Simulation summary

| Crystal | Space group | System | Theory | Result |
|---|---|---|---|---|
| barium diazenide (BaN2) | I4/mmm | - | rVV10 | resistivity–mean free path product in the basal plane 15.40 10⁻¹⁶ Ω m²; c-axis resistivity–mean free path product 7.340 10⁻¹⁶ Ω m² |
| Pt3Cd | P-6m2 | - | DFT (r2SCAN) | resistivity–mean free path product in the basal plane 5.599 10⁻¹⁶ Ω m²; c-axis resistivity–mean free path product 11.02 10⁻¹⁶ Ω m² |
| MgTaNi2 | P4/mmm | - | DFT (r2SCAN) | resistivity–mean free path product in the basal plane 11.51 10⁻¹⁶ Ω m²; c-axis resistivity–mean free path product 14.89 10⁻¹⁶ Ω m² |
| TaZnAl2 | I-4m2 | on the lattice of WZnAl2 | DFT (PBEsol) | resistivity–mean free path product in the basal plane 15.31 10⁻¹⁶ Ω m²; c-axis resistivity–mean free path product 13.59 10⁻¹⁶ Ω m² |
| B2 ruthenium monoaluminide | Pm-3m | -4.5% uniaxial deformation along [111], cell otherwise fixed | DFT (PBEsol) | resistivity–mean free path product in the basal plane 5.433 10⁻¹⁶ Ω m²; c-axis resistivity–mean free path product 5.367 10⁻¹⁶ Ω m²; strain energy Es 38.88 meV/atom; tension-positive uniaxial stress -22.62 GPa |
| TaNiSi | F-43m | biaxially strained by -1% in the (001) plane | DFT (r2SCAN) | resistivity–mean free path product in the basal plane 9.360 10⁻¹⁶ Ω m²; c-axis resistivity–mean free path product 9.656 10⁻¹⁶ Ω m²; strain energy Es 2.863 meV/atom; average in-plane stress (σxx + σyy)/2 (tensile > 0) -3.119 GPa |
| MgAu3 | I4/mmm | on the lattice of TiAu3 | DFT (PBEsol) | resistivity–mean free path product in the basal plane 9.337 10⁻¹⁶ Ω m²; c-axis resistivity–mean free path product 8.723 10⁻¹⁶ Ω m² |
| YScZnAg | P4mm | - | DFT (r2SCAN) | resistivity–mean free path product in the basal plane 12.59 10⁻¹⁶ Ω m²; c-axis resistivity–mean free path product 27.83 10⁻¹⁶ Ω m² |
| Ru2GaP | P4/mmm | on the lattice of Ru2AlP | DFT (r2SCAN) | resistivity–mean free path product in the basal plane 10.97 10⁻¹⁶ Ω m²; c-axis resistivity–mean free path product 17.56 10⁻¹⁶ Ω m² |
| CdScS2 | R-3m | - | DFT (r2SCAN) | resistivity–mean free path product in the basal plane 25.48 10⁻¹⁶ Ω m²; c-axis resistivity–mean free path product 9.558 10⁻¹⁶ Ω m² |
| CaCdYZn | P4mm | constrained to the CaMgYZn lattice | DFT (PBEsol) | resistivity–mean free path product in the basal plane 15.87 10⁻¹⁶ Ω m²; c-axis resistivity–mean free path product 17.02 10⁻¹⁶ Ω m² |
| TaTi2Ru | P4/mmm | constrained to the ZrTi2Ru lattice | DFT (r2SCAN) | resistivity–mean free path product in the basal plane 8.401 10⁻¹⁶ Ω m²; c-axis resistivity–mean free path product 19.80 10⁻¹⁶ Ω m² |
| β-Sn | I41/amd | - | DFT (PBEsol) | resistivity–mean free path product in the basal plane 7.875 10⁻¹⁶ Ω m²; c-axis resistivity–mean free path product 9.267 10⁻¹⁶ Ω m² |
| YAuP2 | I-4m2 | - | DFT (r2SCAN) | resistivity–mean free path product in the basal plane 30.06 10⁻¹⁶ Ω m²; c-axis resistivity–mean free path product 36.46 10⁻¹⁶ Ω m² |
| tantalum metal (Ta) | Im-3m | (111)-plane biaxial strain: -1.5%, cell clamped out of plane | DFT (r2SCAN) | resistivity–mean free path product in the basal plane 4.221 10⁻¹⁶ Ω m²; c-axis resistivity–mean free path product 4.179 10⁻¹⁶ Ω m²; strain energy Es 11.58 meV/atom; average in-plane stress (σxx + σyy)/2 (tensile > 0) -7.149 GPa |
| fcc platinum | - | biaxially strained by +2.25% in the (111) plane | MGGAC | resistivity–mean free path product in the basal plane 4.652 10⁻¹⁶ Ω m²; c-axis resistivity–mean free path product 3.201 10⁻¹⁶ Ω m² |